Calculated properties

| Formula | System | Method | Remark | Standard Gibbs energy change at 25 °C [kJ/mol] |
|---|---|---|---|---|
| aqueous conversion of [GeF(H2O)2]⁺ (trigonal pyramidal, singlet) to [GeF(H2O)4]⁺ (square pyramidal, singlet) | H₂O(l) used to balance the equation | LC-ωPBE-D3(BJ)/SMD//B3LYP-D4 with no outer waters | not checked against measurements | 28.7 |